Calculated properties

Q: What does TASK on r²SCAN geometries give for InGaZnO4 (R3m) with Ti on 25% of the In sites (3.1×10²¹ cm⁻³) (crystal with Ga and Zn in separate layers, periodic array of neutral dopants, at the undoped r2SCAN lattice, no spin-orbit coupling) (remark: not checked against measurements; one dopant per cell can't show mixed charge states; dopant states pin the Fermi level, so the carrier count is an estimate)?
A: The number of free electrons per dopant is 0.06.

Q: What does HSE06 give for Mn on Hf's site in monoclinic HfO2 [P21/c] (charge +2, spin 5/2, about C1 symmetry, nucleus: O with 3 Hf at 2.14 to 2.20 Å, 2.92 Å from the atom with the most spin)?
A: The principal ¹⁷O hyperfine value (smallest in size) is 14.0 MHz, the principal ¹⁷O hyperfine value (middle in size) is 14.2 MHz, the principal ¹⁷O hyperfine value (largest in size) is -57.9 MHz and the core-polarization part of the isotropic ¹⁷O hyperfine coupling is 20.3 MHz.

Q: What does r²SCAN+rVV10 give for the etch step *TiF2 + HCl(g) → *TiF2-Cl + H (on 1 F) (HCl splitting its H-Cl bond) on fluorinated anatase TiO2(101), with 5.2 terminal F and 5.2 bridging F per nm² (computational cell spanning 1.16 nm² in the surface plane) (remark: charges from the smooth valence density)?
A: The total Bader charge of the atoms that came from the gas (at the transition state) is 0.06 e.

Task: estimate the LAK on r²SCAN geometries result for an O atom (bonded to 2 In and 2 Zn at 2.12 to 2.17 Å) in amorphous 1:1:2 indium-gallium-zinc oxide (defect-free, melt-quenched sample 2) (remark: such values missed their lab check; a learned potential made the glass).
Answer: quadrupole coupling C_Q of ¹⁷O 3.50 MHz

Task: estimate the r²SCAN result for interstitial H in amorphous InGaZnO4 of low density (5.24 g/cm³) (charge -1, as a hydroxyl whose O is bonded to Zn at 2.05 Å, In at 2.16 Å, with the next O 2.98 Å from H) (remark: a learned potential made the glass; this method's wavenumbers just missed their lab check).
Answer: harmonic O-H stretch wavenumber 3792 cm-1, O-H bond length 0.962 Å and Bader charge of H 0.55 e

Task: estimate the r²SCAN result for C on Si's site next to interstitial H in α-quartz SiO2 [P3221] (charge -1, C1 symmetry, local vibrational mode: the 6th highest of 6, in a phonon gap) (remark: its lab check passed, but had no case like this).
Answer: isotope shift of the harmonic wavenumber (D in place of the defect's H) -27.3 cm-1, harmonic H/D wavenumber ratio (D in place of the defect's H) 1.030 and isotope shift of the harmonic wavenumber (¹³C in place of ¹²C at the defect's C) -16.7 cm-1

Q: What does r²SCAN on PBEsol geometries give for amorphous Ti$_{5}$Si$_{3}$ (a-Ti$_{5}$Si$_{3}$) (rapidly cooled from the liquid state) (remark: a learned potential made the glass)?
A: The rough share of the projected density of states at the Fermi level (on Ti) is 97 % and the rough share of the projected density of states at the Fermi level (on Si) is 3 %.

Q: What does rev-vdW-DF2 give for the reaction CH3CH* → CH3* + CH* on Co/Si-terminated CoSi(100) (remark: this method missed its lab check)?
A: The activation barrier from the adsorbed reactant is 1.16 eV.

Task: estimate the r²SCAN+rVV10 result for tetrakis(dimethylamido)hafnium adsorbed on a full inhibitor layer of methoxytrimethylsilane (bound by SiMe3(OMe) → SiC4H11O* + ½ H2; 2.7 per nm²), less one molecule per cell, on clean tungsten (110) surface (cell footprint 1.48 nm²).
Answer: shortest distance from the molecule's H to the surface's W 2.50 Å, height of the precursor's Hf above the undisturbed layer's top heavy atom 1.2 Å and net Bader charge of the adsorbed molecule -0.06 e

Q: What does PBEsol give for a (110) SrTiO$_{3}$/BaZrO$_{3}$ perovskite SL (3 and 1 cation planes in turn, stress-free, space group Pmc21, pseudocubic axes a ≤ b, single domain at 0 K and fixed strain) (remark: the same calculation in r2SCAN+rVV10 missed its lab check; the cell is polar, so this may be a frozen ferroelectric's response; its symmetry isn't settled; omits the quantum motion that keeps real SrTiO3 non-polar)?
A: The mean static permittivity is 138, the static permittivity normal to the layers is 101, the static permittivity along a is 190, the static permittivity along b is 190 and the static permittivity along c is 34.8.

Q: What does ωB97M-V//ωB97X-D3(BJ) give for the gas-phase dissociative electron attachment e⁻ + SnH2(OH2) → SnH2⁻ + H2O (remark: not checked against measurements)?
A: The thermochemical threshold energy at 0 K is -0.65 eV.

Q: What does r²SCAN+rVV10 give for a shorted capacitor of polar (Pca21) HfO2 (001) between Ni-ended NiSi2(001) electrodes (8 cation planes thick, fluorite-type NiSi2 strained to fit the film, abrupt single-domain model, polarization counted from cubic fluorite, planes counted from the interface that the polarization points away from) (remark: not checked against measurements; the electrode is strained by up to 6.7%)?
A: The density of states at the Fermi level in cation plane 7 is 0.0057 per eV per cation and the density of states at the Fermi level in cation plane 8 is 0.067 per eV per cation.

Q: What does rev-vdW-DF2 on r²SCAN+rVV10 geometries give for one CO molecule in hydrogenated a-Si containing 10 atomic percent hydrogen (represented by H$_{12}$Si$_{108}$) (site of lowest insertion energy in one supercell, nearest atom of the unperturbed glass 2.63 Å from its center, tightest contact O–H 2.65 Å) (remark: not checked against measurements; a learned potential made the glass; for the intact gas, which may also react with the glass)?
A: The solution energy (from the free gas, negative if bound) is -0.35 eV.

Task: estimate the B3LYP-D4/C-PCM result for the third intermediate in the aqueous cleavage of the Si-N bond of Si(NH2)2F-NHSiH3 (a cluster model of silicon nitride) by water (4 further explicit waters, in pure water, associative path; at this point: adduct).
Answer: Si-N distance (bond to the leaving group) 1.734 Å, Si-O distance (new bond) 1.694 Å and angle between the new bond and the bond to the leaving group 119 degrees

Q: What does PBE0-D3(BJ)//ωB97X-D3(BJ) give for the gas-phase dissociative electron attachment e⁻ + ReMe4 → ReMe3 + CH3⁻ (remark: not checked against measurements)?
A: The thermochemical threshold energy at 0 K is 2.81 eV.

Task: estimate the r²SCAN + Landauer transport result for the Σ39 (752)[-111] symmetric tilt grain boundary in bcc Ta (remark: this method missed its lab check).
Answer: specific resistance 0.747 fΩ m², mean electron reflection probability 56.2 % and Landauer conductance per area 0.7533 ×10¹⁵ S/m²

Task: estimate the binary-encounter-Bethe (BEB) theory on Hartree-Fock orbitals with an ωB97M-V threshold result for gaseous GeH3(SH) (name: (sulfanyl)germane) (remark: not checked against measurements).
Answer: total electron-impact ionization cross section at 10 eV 0.0591 Å², total electron-impact ionization cross section at 12 eV 0.465 Å², total electron-impact ionization cross section at 15 eV 1.68 Å², total electron-impact ionization cross section at 20 eV 3.93 Å², total electron-impact ionization cross section at 30 eV 6.75 Å² and total electron-impact ionization cross section at 50 eV 8.53 Å²

Q: What does transition-state theory with Eckart tunneling on ωB97M-V//ωB97X-D3(BJ) give for the gas-phase silylation reaction CuCl + SiH$_{4}$ → Cu(SiH$_{3}$) + HCl (remark: not checked against measurements)?
A: The log10 of the rate constant in cm³ molecule⁻¹ s⁻¹ (100 °C, high-pressure limit) is -24.7, the log10 of the rate constant in cm³ molecule⁻¹ s⁻¹ (200 °C, high-pressure limit) is -22.0, the log10 of the rate constant in cm³ molecule⁻¹ s⁻¹ (300 °C, high-pressure limit) is -20.1 and the log10 of the rate constant in cm³ molecule⁻¹ s⁻¹ (400 °C, high-pressure limit) is -18.8.

Task: estimate the RPBE//rev-vdW-DF2 result for the (100) surface of NiSi [Pnma] (outer planes as cut: Ni/Ni/Si/Si at depths of 0.0/0.1/1.0/1.7 Å, axes: 5.2 × 3.4 × 5.6 Å) (remark: not checked against measurements).
Answer: work function 4.56 eV
Experimentally, NiSi (Pnma) has a work function of 4.84 eV.

Task: estimate the HSE06 result for N_O + F near the interface of amorphous Al$_{2}$O$_{3}$ on amorphous InGaZnO$_{4}$ (distance from interface 1 into the amorphous InGaZnO$_{4}$: 2.5 Å) (remark: one site in one model; includes a wider rearrangement of the stack; this method missed its lab check).
Answer: transition level above valence band of amorphous InGaZnO4 (+2/+1) 1.19 eV

Task: estimate the B2GP-PLYP-D3(BJ)//ωB97X-D3(BJ) result for the gas-phase EI fragmentation InF$_{2}$I + e⁻ → [InFI]⁺ + F + 2e⁻ (remark: not checked against measurements).
Answer: thermochemical threshold energy at 0 K 12.37 eV

Task: estimate the B2GP-PLYP-D3(BJ)//ωB97X-D3(BJ) result for the dissociation of IrCl3Br into IrCl2Br and Cl in the gas phase (remark: not checked against measurements; a ground state's spin is unsure).
Answer: bond dissociation energy at 0 K 2.22 eV

Q: What does scalar-relativistic LDA give for the isolated neutral N–Nb diatomic system (state: lowest found, energy reference: free atoms) (remark: not checked against measurements)?
A: The interaction energy (0.45 Å apart) is 808.5 eV, the interaction energy (0.5 Å apart) is 599.8 eV, the interaction energy (0.6 Å apart) is 343.3 eV, the interaction energy (0.7 Å apart) is 196.6 eV, the interaction energy (0.8 Å apart) is 109.7 eV and the interaction energy (0.9 Å apart) is 59.15 eV.

Task: estimate the r²SCAN+rVV10 result for calcium-doped Hf$_{0.5}$Zr$_{0.5}$O$_{2}$, antipolar orthorhombic phase (Pbca), 3.12% of cation sites doped, 1.56% of oxygen sites vacant as compensation (on a (111) polar-phase template at -3% epitaxial strain, in its own energetically favored orientation, one Zr$_{16}$Hf$_{15}$CaO$_{63}$ quasirandom configuration) (remark: not checked against measurements).
Answer: shortest edge of the pseudocubic cell 4.971 Å, middle edge of the pseudocubic cell 5.040 Å and longest edge of the pseudocubic cell 5.187 Å